First-principles data

Within r2SCAN meta-GGA, SrLaAlO4 [I4mm] is found to have a crystallographic density Dx of 5.94 g/cm³, an energy relative to competing phases of 5 meV/atom and an atomization energy per atom of 6.40 eV atom⁻¹. As measured, SrLaAlO4 (tetragonal, I4/mmm) has a density of 5.93 g/cm³.
Within r2SCAN meta-GGA, VFeOsAl [F-43m] is found to have a total magnetic moment per atom of 0.00 μB/atom.
LiNbO2 [Cm] was studied in r2SCAN meta-GGA, where its bulk elastic modulus equals 132 GPa.
Within r2SCAN meta-GGA, the (0 0 1) surface plane of TaMo2Ga2B4 [Pmma] is found to have a surface energy γ of 1.38 J m⁻².
Within r2SCAN meta-GGA, GeNb4S4 [I4/mcm] is found to have a ΔEf of -0.91 eV atom⁻¹.
Within r²SCANh, Zn12PbSn5Si6P24 [C2] is found to have a ΔEf of -0.33 eV atom⁻¹.
ZnSb2O4 [P4_2/mbc] was studied in r²SCAN+rVV10, where its crystallographic density Dx equals 5.80 g/cm³, its energy relative to competing phases equals -10 meV/atom and its atomization energy per atom equals 4.16 eV atom⁻¹.
Within HSE06 hybrid DFT, Li5TiP3 [Imm2] is found to have a calculated electronic band gap of 1.85 eV.
Within HSE06 hybrid DFT, BaZnSe2 [Pnma] is found to have a calculated smallest direct gap of 2.45 eV and a calculated Eg (with SOC) of 2.38 eV.
Within the study of a defect (r²SCAN+rVV10, against HSE06's band edges), interstitial H in CdSeS [P213] is found to have an energy of formation of the defect with the Fermi energy at the gap centre, in the growth limit that favours it of 0.95 eV.
Within evGW0, LaGeTaO6 [P312] is found to have a calculated electronic band gap of 6.10 eV.
Within r2SCAN meta-GGA, the (1 1 0) surface plane of CuMnS2 [I-42d] is found to have a surface energy γ of 0.60 J m⁻².